Computed values

Compound & Space group & Case & Method & Remark & Result \\
\hline
Fe$_{4}$P$_{2}$Sc & #136 & (001) surface plane, d$_{slab}$ = 7.0 Å & PBEsol+DMFT & - & largest long-lived d-shell local moment in the paramagnetic state 1.815 μB; largest unscreened (instantaneous) d-shell local moment 2.329 μB \\
ε-Al$_{8}$Fe$_{5}$ & - & - & PBEsol+DMFT & - & largest long-lived d-shell local moment in the paramagnetic state 1.308 μB; largest unscreened (instantaneous) d-shell local moment 2.052 μB \\
Hf$_{2}$Ni$_{2}$Sn & #136 & - & PBEsol+DMFT & - & largest long-lived d-shell local moment in the paramagnetic state 0.023 μB; largest unscreened (instantaneous) d-shell local moment 1.029 μB; quasiparticle mass enhancement 1.087 \\
IrNb & #123 & - & PBEsol+DMFT & - & largest long-lived d-shell local moment in the paramagnetic state 0.103 μB; largest unscreened (instantaneous) d-shell local moment 1.714 μB; quasiparticle mass enhancement 1.073 \\
Mg$_{4}$O$_{5}$V & #87 & - & PBEsol+DMFT & not the ground state & largest long-lived d-shell local moment in the paramagnetic state 2.921 μB; largest unscreened (instantaneous) d-shell local moment 2.993 μB \\
Pd$_{9}$Ta$_{2}$V & #123 & neutral Pd vacancy (site 3 of 4), 24-atom host supercell & PBEsol+DMFT & not the ground state & largest long-lived d-shell local moment in the paramagnetic state 3.147 μB; largest unscreened (instantaneous) d-shell local moment 3.330 μB \\
CuTaZn$_{2}$ & - & film, in (110) orientation,, ~8 Å thick, outermost Cu replaced by Ni & PBEsol+DMFT & - & largest long-lived d-shell local moment in the paramagnetic state 0.074 μB; largest unscreened (instantaneous) d-shell local moment 0.906 μB; quasiparticle mass enhancement 1.082 \\
Al$_{5}$Mo & #15 & substitutional Au impurity at the Al site (next to 10 Al and 2 Mo), site fraction 1/30 & PBEsol+DMFT & - & largest long-lived d-shell local moment in the paramagnetic state 0.086 μB; largest unscreened (instantaneous) d-shell local moment 1.726 μB \\
Mn2Ta2O7 & C2/m & - & PBEsol+DMFT & not the ground state & largest long-lived d-shell local moment in the paramagnetic state 4.844 μB; largest unscreened (instantaneous) d-shell local moment 4.860 μB \\
D03 Fe$_{3}$Ga & - & substitutional Si impurity at the Fe site (next to 8 Fe), 16.7% Si-doped & PBEsol+DMFT & - & largest long-lived d-shell local moment in the paramagnetic state 2.204 μB; largest unscreened (instantaneous) d-shell local moment 2.524 μB \\
AgAlO$_{2}$ & #33 & substitutional Fe impurity at the Al site, site fraction 1/8 & PBEsol+DMFT & - & largest long-lived d-shell local moment in the paramagnetic state 4.684 μB; largest unscreened (instantaneous) d-shell local moment 4.714 μB \\
I$_{4}$MoO & #87 & - & PBEsol+DMFT & - & largest long-lived d-shell local moment in the paramagnetic state 0.185 μB; largest unscreened (instantaneous) d-shell local moment 1.758 μB; quasiparticle mass enhancement 1.083 \\
Br$_{6}$K$_{2}$V & - & film, in (111) orientation,, thickness ≈ 12 Å, indices referred to the ordered cell, Rb substituted for the outermost K & PBEsol+DMFT & - & largest long-lived d-shell local moment in the paramagnetic state 1.111 μB; largest unscreened (instantaneous) d-shell local moment 1.747 μB \\
Cr3CAs & Cmcm & neutral C vacancy, 30-atom cell & PBEsol+DMFT & not the ground state & largest long-lived d-shell local moment in the paramagnetic state 0.865 μB; largest unscreened (instantaneous) d-shell local moment 2.177 μB \\
AlLa$_{2}$Ni$_{4}$P$_{3}$ & #115 & - & PBEsol+DMFT & - & largest long-lived d-shell local moment in the paramagnetic state 0.081 μB; largest unscreened (instantaneous) d-shell local moment 1.012 μB \\
V2GaC & P63/mmc & Cl substituting for C, 1 in 8 & PBEsol+DMFT & - & largest long-lived d-shell local moment in the paramagnetic state 0.207 μB; largest unscreened (instantaneous) d-shell local moment 1.856 μB \\
TlCrBF6 & P1 & - & PBEsol+DMFT & - & largest long-lived d-shell local moment in the paramagnetic state 3.926 μB; largest unscreened (instantaneous) d-shell local moment 3.952 μB \\
CrPd4Au4 & I4/mmm & - & PBEsol+DMFT & not the ground state & largest long-lived d-shell local moment in the paramagnetic state 4.316 μB; largest unscreened (instantaneous) d-shell local moment 4.404 μB \\
AlFeHfRh & - & film, in (110) orientation,, ~9 Å thick, outermost Al replaced by Ga & PBEsol+DMFT & - & largest long-lived d-shell local moment in the paramagnetic state 1.088 μB; largest unscreened (instantaneous) d-shell local moment 2.004 μB; quasiparticle mass enhancement 1.760 \\
ordered Zr$_{0.5}$Ti$_{0.5}$Te$_{2}$ & #10 & substitutional Li impurity at the Ti site, site fraction 1/4 & PBEsol+DMFT & - & largest long-lived d-shell local moment in the paramagnetic state 0.059 μB; largest unscreened (instantaneous) d-shell local moment 1.524 μB \\
BaMnN$_{3}$ & #63 & (100) surface plane, d$_{slab}$ = 4.2 Å & PBEsol+DMFT & - & largest long-lived d-shell local moment in the paramagnetic state 1.243 μB; largest unscreened (instantaneous) d-shell local moment 2.236 μB; quasiparticle mass enhancement 2.360 \\
Fe4MnSi7 & I4/mmm & middle pair & PBEsol+DMFT & - & largest long-lived d-shell local moment in the paramagnetic state 3.308 μB; largest unscreened (instantaneous) d-shell local moment 3.509 μB \\
D022 Al$_{3}$V & - & - & PBEsol+DMFT & - & largest long-lived d-shell local moment in the paramagnetic state 0.130 μB; largest unscreened (instantaneous) d-shell local moment 1.845 μB \\
Sc$_{2}$TiZn$_{6}$ & #191 & - & PBEsol+DMFT & - & largest long-lived d-shell local moment in the paramagnetic state 0.626 μB; largest unscreened (instantaneous) d-shell local moment 1.832 μB; quasiparticle mass enhancement 1.287 \\
Au$_{2}$Co$_{3}$Mn$_{2}$NNi & #42 & - & PBEsol+DMFT & - & largest long-lived d-shell local moment in the paramagnetic state 3.365 μB; largest unscreened (instantaneous) d-shell local moment 3.571 μB \\
Co$_{4}$TiW & #187 & - & PBEsol+DMFT & - & largest long-lived d-shell local moment in the paramagnetic state 0.384 μB; largest unscreened (instantaneous) d-shell local moment 1.613 μB \\
Ag$_{2}$CrGaO$_{4}$ & #12 & neutral O vacancy (next to 1 Ag and 3 Ga), 32-atom host supercell & PBEsol+DMFT & - & largest long-lived d-shell local moment in the paramagnetic state 2.909 μB; largest unscreened (instantaneous) d-shell local moment 3.056 μB \\
Co$_{2}$GePSr & #107 & neutral native Co interstitial, 25-atom host supercell & PBEsol+DMFT & - & largest long-lived d-shell local moment in the paramagnetic state 0.152 μB; largest unscreened (instantaneous) d-shell local moment 1.396 μB \\
Pd3Ni & P63/mmc & (0001) surface, 4.4 Å film & PBEsol+DMFT & - & largest long-lived d-shell local moment in the paramagnetic state 0.926 μB; largest unscreened (instantaneous) d-shell local moment 1.040 μB \\
FeCo4 & P-6m2 & - & PBEsol+DMFT & - & largest long-lived d-shell local moment in the paramagnetic state 0.992 μB; largest unscreened (instantaneous) d-shell local moment 2.069 μB \\
L12 Al$_{3}$Ti & - & substitutional W impurity at the Ti site, 6.25% W-doped & PBEsol+DMFT & - & largest long-lived d-shell local moment in the paramagnetic state 0.174 μB; largest unscreened (instantaneous) d-shell local moment 1.662 μB \\
Co$_{4}$Ni$_{4}$Pt & #139 & (110) surface plane, d$_{slab}$ = 10.6 Å & PBEsol+DMFT & - & largest long-lived d-shell local moment in the paramagnetic state 1.656 μB; largest unscreened (instantaneous) d-shell local moment 1.891 μB; quasiparticle mass enhancement 3.642 \\